DFT results

PBEsol ΔSCF on HSE06 geometries gives an added Br atom (bonded to 1 Si at 2.25 Å; 0.5 Å into the amorphous SiO2 from the Si0.75Ge0.25/SiO2 interface at the channel's upper face) at a Si dangling bond (backed by one Ge, one O and one Si) with added Br (charge 0; 0.2 Å into the Si0.75Ge0.25 from the Si0.75Ge0.25/SiO2 interface at the channel's upper face) in a stack of HfO$_{2}$/SiO$_{2}$ dielectric stack on the (001) surface of Si$_{0.75}$Ge$_{0.25}$ constrained in plane to the Si lattice constant (remark: atoms' shifts narrowly missed their lab check; one small model of the interface; the alloy is an ordered stand-in) a Br 3d5/2 line position on the binding-energy scale (Si$_{0.75}$Ge$_{0.25}$ VBM at zero, calibrated to one measured line) of 69.22 eV. r2SCAN ΔSCF on r2SCAN+rVV10 geometries gives a Br atom (bonded to Si) of intact adsorbed SiBr4 on clean Rh(111) (surface concentration Γ = 1.01 nm⁻²) (remark: its lab check passed, but had no case like this; at best metastable, as a reacted form is lower; a charge-transfer final state, so the main line may lie higher) a Br 3d5/2 BE (vs. E$_{F}$, one-point calibration to experiment) of 70.30 eV. PBEsol ΔSCF on r2SCAN+rVV10 geometries predicts that a Br atom (bonded to H, and to Si of the surface) of intact adsorbed HBr on bare (10$\bar{1}$0) β-Si$_{3}$N$_{4}$ (surface concentration Γ = 0.76 nm⁻²) (remark: its lab check passed, but had no case like this; at best metastable, as a reacted form is lower; less sure, as electrons probably drifted into a level that the hole pulls down) has an E$_{B}$(Br 3d5/2) (adsorbate-free surface E$_{vac}$ = 0, calibrated to one experimental line) of 77.82 eV. RPBE ΔSCF on r2SCAN+rVV10 geometries gives a Br atom (in BrSi; bonded to Si) of reacted SiBr4 (split into BrSi (on Mo) and 3 × Br (on Mo)) on bare Mo(110) (coverage 0.89 per nm²) (remark: its lab check passed, but had no case like this; other products may be lower; a charge-transfer final state, so the main line may lie higher) a Br 3d5/2 BE (vs. E$_{F}$, one-point calibration to experiment) of 69.05 eV. PBEsol ΔSCF on r2SCAN+rVV10 geometries predicts that a Br atom (bonded to Si) of intact adsorbed SiBr4 on Ir(111), with a quarter layer of O in fcc hollows (2×2) (coverage 0.98 per nm²) (remark: its lab check passed, but had no case like this; at best metastable, as a reacted form is lower) has a Br 3d5/2 BE (vs. E$_{F}$, one-point calibration to experiment) of 68.97 eV. r2SCAN ΔSCF on r2SCAN+rVV10 geometries gives a Br atom (bonded to Ta; Br-Ta 2.48 Å; one of 4 alike) of intact adsorbed TaBr5 on α-cristobalite SiO2(101) with 4.9 single silanols per nm² (coverage 0.61 per nm²) (remark: its lab check passed, but had no case like this) an E$_{B}$(Br 3d5/2) (adsorbate-free surface E$_{vac}$ = 0, calibrated to one experimental line) of 74.64 eV. HSE06 ΔSCF on r2SCAN+rVV10 geometries gives a Br atom (in Br3Sn; bonded to Sn, and to Zn of the surface; one of 2 alike) of the adsorbed product of the step O-H* + SnBr4 → O-SnBr3* + HBr on hydroxylated wz-ZnO(0001) (5.6 μ-OH nm⁻²) (surface concentration Γ = 0.92 nm⁻²) (remark: its lab check passed, but had no case like this; the slab has an unscreened polarization field; the slab's own field lowers the top's lines by roughly 0.2 eV against the substrate's; the product may have lower forms) an E$_{B}$(Br 3d5/2) (adsorbate-free surface E$_{vac}$ = 0, calibrated to one experimental line) of 72.16 eV. r2SCAN ΔSCF on r2SCAN+rVV10 geometries predicts that a Br atom (in BrH2Si; bonded to Si, and to Cu of the surface) of reacted SiH2Br2 (split into BrH2Si (on Cu) and Br (on Cu)) on clean Cu(111) (surface concentration Γ = 1.14 nm⁻²) (remark: its lab check passed, but had no case like this; other products may be lower) has a Br 3d5/2 BE (vs. E$_{F}$, one-point calibration to experiment) of 69.10 eV.